Computed values

Task: estimate the r2SCAN-D4//ωB97X-D3(BJ) result for the gas-phase dissociative ionization e⁻ + IrCp(CO)(PMe3) → IrCp(PMe3)⁺ + CO + 2 e⁻ (remark: not checked against measurements).
Answer: thermochemical threshold E_th(0 K) 9.20 eV

Task: estimate the transition-state theory on HSE06-D3(BJ)//r2SCAN+rVV10 result for the reaction SiHCl3(g) → SiHCl2* + Cl* (dissociative adsorption; the two halves go to the two atoms of one dimer) at whichever two nearby dimer atoms give the lowest path (bare Si and bare Si) on clean Si(001)-2×1 with +3.0% in-plane biaxial strain (slab model with a 2.51 nm² lateral cell) (remark: r2SCAN+rVV10 missed its lab check on barriers; a barrierless path may exist).
Answer: base-10 logarithm of the rate constant (s⁻¹) at 800 °C, with the adsorbed state as the initial state 11.5 and base-10 logarithm of the rate constant (s⁻¹) at 1000 °C, with the adsorbed state as the initial state 11.6

Task: estimate the r2SCAN+rVV10 result for CH2F2/fluorinated m-HfO2(-111) (18.3 F nm⁻²) (associative (non-dissociative) adsorption at 0.76 nm⁻²) (remark: the surface is metastable, as it has a lower form).
Answer: q_ads (Bader, net) 0.03 e and adsorption-induced change in vacuum level, ΔE_vac -0.30 eV

Q: What does HSE06 hybrid DFT give for interstitial H near the HfO2/Si(001) interface (0.3 Å into the Si from interface 1, the upper (001) face of Si against HfO2, bonded to 1 O at charge +1, bonded to 2 Hf at charge -1) (remark: one site in one model; its depth differs with its charge)?
A: The total spin moment in charge state +1 is 0.00 μ_B, the nearest-neighbor distance of the H atom, to O, charge state +1 is 0.961 angstrom and the q_IAO(H), charge state +1 is 0.38 e.

Q: What does rev-vdW-DF2//r2SCAN+rVV10 give for the reaction HfI4 → HfI3* + I* at a full inhibitor layer of 3-hexyne (bound by hexyne → C6H9* + ½ H2; 3.2 per nm²), less one molecule per cell, on bare (0001) face of ruthenium (1.57 nm² of surface per supercell) (remark: not checked against measurements; other bonds change too; the inhibitors move aside, over an unknown barrier)?
A: The adsorbed-product state energy with respect to the isolated reactants is -1.49 eV.

Task: estimate the rev-vdW-DF2 result for NO/CoSi2(111) adlayer system with Si termination (slab area 1.12 × 10⁻¹⁴ cm² per cell) (remark: the surface itself rearranges; lies above a mixture of thinner and denser layers in rev-vdW-DF2).
Answer: eΦ at an adsorbate coverage of 3.6 per nm² 5.57 eV, layer-averaged Bader charge of the adsorbates at a surface density of 3.6 nm⁻² -1.83 e, eΦ at an adsorbate coverage of 5.4 per nm² 5.85 eV and layer-averaged Bader charge of the adsorbates at a surface density of 5.4 nm⁻² -1.73 e

Q: What does r2SCAN+rVV10 give for B3-type ZnO with cation-site occupancies of 16.7% Li and 16.7% B (fully relaxed, single Zn32Li8B8O48 SQS)?
A: The V/N_cation is 21.14 Å3.

Task: estimate the ωB97M-V//ωB97X-D3(BJ) result for the gas-phase dissociation TiF(NMe2) → Ti(NMe2) + F (remark: not checked against measurements; a ground state's spin is unsure).
Answer: dissociation energy at 0 K 6.50 eV

Q: What does DFT-LDA give for an anatase cell of 8 TiO2 units with 4 of its titanium atoms replaced by hafnium (single quasirandom P21 supercell at zero stress, a ≤ b along the ideal anatase axes, single-domain state at 0 K with strain held fixed) (remark: the same calculation in r2SCAN+rVV10 missed its lab check; seems to include a switch that may be irreversible; the cell is polar, so this may be a frozen ferroelectric's response)?
A: The ε_r along b between E = −1 and +1 MV/cm is 73.9, the induced polarization ΔP_b at 1 MV/cm (E ∥ b, polarity with the weaker response) is 4.49 μC cm⁻², the dielectric energy density at 1 MV/cm applied in the less easily polarised sense of the b axis is 1.85 J/cm³, the change in polarization on applying 1 MV/cm along the softer of the ±b directions is 8.42 μC cm⁻² and the energy-storage density W at E = 1 MV/cm (E ∥ b, softer polarity) is 2.10 J/cm³.

Q: What does LAK on r2SCAN geometries give for a Ga atom (with a share of the trapped electrons; neighbours O at 1.90, 1.90, 1.92 and 2.25 Å; nearest metal Ga at 2.48 Å; 1.78 Å from the defect) at an O vacancy (charge 0; the missing O was bonded to 4 Ga; nearest metals Ga at 1.5 Å, Ga at 1.8 Å, Ga at 2.3 Å, Ga at 2.3 Å and Ga at 3.4 Å) in Ga2O3 in the amorphous state (remark: such values missed their lab check; a learned potential made the glass)?
A: The nuclear quadrupole coupling constant C_Q of ⁷¹Ga is -21.5 MHz and the electric field gradient asymmetry parameter is 0.24.

Q: What does scalar-relativistic MP2 give for a free pair of neutral helium and cobalt atoms (lowest-energy state found, with respect to the isolated atoms) (remark: not checked against measurements)?
A: The potential energy of interaction with the atoms 2.2 Å apart is 0.212 eV, the potential energy of interaction with the atoms 2.4 Å apart is 0.138 eV, the potential energy of interaction with the atoms 2.6 Å apart is 0.085 eV and the potential energy of interaction with the atoms 2.8 Å apart is 0.049 eV.

Q: What does optB88-vdW//rev-vdW-DF2 give for the step Ta(CH3)Br4* + H* → TaBr4* + CH4* on Al3Ta(110) with Al termination (remark: this method puts whole depositions too far uphill)?
A: The surface reaction energy ΔE, each adsorbate in its own cell is -1.43 eV.